Q: What does r2SCAN+rVV10 give for Ni_4 cluster adsorbed on Ir(111) (most stable flat-lying geometry)?
A: The d_min(Ni-Ni) in the cluster is 2.40 Å, the shortest bond length to surface Ir is 2.41 Å, the net Bader charge of the cluster is 0.85 e, the ms of the cluster (Hirshfeld, net) is 3.3 μ_B and the binding energy of the cluster to the surface, relative to the free cluster in the same frozen geometry (positive if bound) is 10.55 eV.